* Al6 Co1 Cu3 (space group P3m1, No. 156), silicon replacing aluminum (site 6 of 6), 1 in every 18 substituted: WC (remark: doubtful: it includes the strain energy of another functional's geometry) ΔE_sub 0.79 eV
* PtNi3Si4 (space group P21/m): DFT-r2SCAN a-axis lattice constant 5.226 Å, b lattice parameter 3.414 Å, lattice constant c 11.41 Å
* Au2 Br1 Cs3(110) (space group P4/mmm, No. 123), 11.9 Å slab: DFT-HSE06 calculated VBM–CBM gap 2.38 eV
* Ir2Co3Ag (space group Pmm2): DFT-PBEsol magnetization M 0.78 μB/atom